Simulation summary

A two-dimensional (2D) nanosheet of gamma-InSe (R3m, #160) (number of layers: 2) was studied in PBE+D3(BJ), where its mean nearest-neighbour (NN) spacing equals 2.661 Å, its geometric thickness (center to center of the outermost atoms) equals 13.70 Å and its average layer-to-layer distance equals 8.321 Å.
Within DFT-PBEsol, the (11-20) surface of BiSb3 (R3m) (4.4 Å film) is found to have a mean nearest-neighbour (NN) spacing of 2.912 Å, a z<sub>max</sub> − z<sub>min</sub> of the slab's atomic positions of 2.541 Å and a separation of the closest pair of atoms of 2.887 Å.
Within DFT (LDA), Na<sub>2</sub>S(110) (Fm-3m, #225) (slab thickness = 15.8 Å) is found to have a mean nearest-neighbour (NN) spacing of 2.730 Å, a z<sub>max</sub> − z<sub>min</sub> of the slab's atomic positions of 13.45 Å and a separation of the closest pair of atoms of 2.692 Å.
A two-dimensional (2D) nanosheet of CdCl2-type NiCl<sub>2</sub> (R-3m, #166) (number of layers: 3) was studied in rev-vdW-DF2, where its mean nearest-neighbour (NN) spacing equals 2.384 Å, its geometric thickness (center to center of the outermost atoms) equals 14.05 Å and its average layer-to-layer distance equals 5.712 Å.
Within DFT-PBE, the (100) surface of Si3C2Ge (I-4m2) (8.2 Å film) is found to have a mean nearest-neighbour (NN) spacing of 1.961 Å, a z<sub>max</sub> − z<sub>min</sub> of the slab's atomic positions of 8.094 Å and a separation of the closest pair of atoms of 1.815 Å.
Within DFT-PBEsol, La<sub>3</sub>Sc(100) (Imm2, #44) (slab thickness = 7.2 Å) is found to have a mean nearest-neighbour (NN) spacing of 3.340 Å, a z<sub>max</sub> − z<sub>min</sub> of the slab's atomic positions of 5.525 Å and a separation of the closest pair of atoms of 3.239 Å.
Within r²SCAN+rVV10, a two-dimensional (2D) nanosheet of rhombohedral CrCl<sub>3</sub> (number of layers: 2) is found to have a mean nearest-neighbour (NN) spacing of 2.346 Å, a geometric thickness (center to center of the outermost atoms) of 8.438 Å and an average layer-to-layer distance of 5.769 Å.
Ga<sub>3</sub>AlN<sub>4</sub>(11-20) (P3m1, #156) (slab thickness = 6.3 Å) was studied in DFT-PBEsol, where its mean nearest-neighbour (NN) spacing equals 1.858 Å, its z<sub>max</sub> − z<sub>min</sub> of the slab's atomic positions equals 4.829 Å and its separation of the closest pair of atoms equals 1.791 Å.
The (100) surface of NiZnGa4 (C2/m) (13.3 Å film) was studied in DFT-PBEsol, where its mean nearest-neighbour (NN) spacing equals 2.412 Å, its z<sub>max</sub> − z<sub>min</sub> of the slab's atomic positions equals 11.52 Å and its separation of the closest pair of atoms equals 2.328 Å.
Within DFT-PBE, the (001) surface of LaNbO4 (I41/a) (8.8 Å film) is found to have a mean nearest-neighbour (NN) spacing of 1.963 Å, a z<sub>max</sub> − z<sub>min</sub> of the slab's atomic positions of 7.640 Å and a separation of the closest pair of atoms of 1.832 Å.
Within DFT-PBE, Fe<sub>5</sub>Ni(11-20) (R-3m, #166) (slab thickness = 5.8 Å) is found to have a mean nearest-neighbour (NN) spacing of 2.326 Å, a z<sub>max</sub> − z<sub>min</sub> of the slab's atomic positions of 4.644 Å and a separation of the closest pair of atoms of 2.283 Å.
orthorhombic PtSi(010) (Pnma, #62) (slab thickness = 7.2 Å) was studied in DFT-PBEsol, where its mean nearest-neighbour (NN) spacing equals 2.377 Å, its z<sub>max</sub> − z<sub>min</sub> of the slab's atomic positions equals 5.384 Å and its separation of the closest pair of atoms equals 2.349 Å.
Within DFT-PBEsol, Sc<sub>3</sub>InN<sub>4</sub>(11-20) (R-3m, #166) (slab thickness = 6.4 Å) is found to have a mean nearest-neighbour (NN) spacing of 2.084 Å, a z<sub>max</sub> − z<sub>min</sub> of the slab's atomic positions of 4.809 Å and a separation of the closest pair of atoms of 2.044 Å.
Within DFT-PBE, Co(001) (Fd-3m, #227) (slab thickness = 7.6 Å) is found to have a mean nearest-neighbour (NN) spacing of 2.342 Å, a z<sub>max</sub> − z<sub>min</sub> of the slab's atomic positions of 6.463 Å and a separation of the closest pair of atoms of 2.183 Å.
rock-salt PbS(001) (Fm-3m, #225) (slab thickness = 17.5 Å) was studied in DFT (LDA), where its mean nearest-neighbour (NN) spacing equals 2.765 Å, its z<sub>max</sub> − z<sub>min</sub> of the slab's atomic positions equals 14.51 Å and its separation of the closest pair of atoms equals 2.732 Å.
Au(111) (slab thickness = 14.5 Å) was studied in DFT-PBE, where its mean nearest-neighbour (NN) spacing equals 2.950 Å, its z<sub>max</sub> − z<sub>min</sub> of the slab's atomic positions equals 12.11 Å and its separation of the closest pair of atoms equals 2.949 Å.